Calculated properties

1. Sb3AsI12Br8Cl24 [P-1]: rev-vdW-DF2 formation energy -0.43 eV per atom